Relaxed structures from a DFT study of the gas-phase protolysis SiH3N(CH3)2 + (CH3)2NNH2 → SiH3NHN(CH3)2 + HN(CH3)2

They can include metastable forms and fragments. Learned potentials proposed many of the starting structures.

A free molecule (2 C, 10 H, 2 N and 1 Si atoms, singlet), relaxed in ωB97X-D3(BJ):
15
pbc="F F F"
C -0.058 1.575 -0.342
H 0.445 2.083 0.509
H -1.146 1.684 -0.222
H 0.244 2.076 -1.274
N 0.281 0.162 -0.413
C 1.702 -0.056 -0.634
H 2.321 0.353 0.194
H 2.008 0.433 -1.572
H 1.894 -1.134 -0.714
N -0.149 -0.526 0.741
H 0.156 -0.118 1.62
Si -1.604 -1.425 0.554
H -2.748 -0.605 0.063
H -1.941 -1.965 1.898
H -1.404 -2.538 -0.409
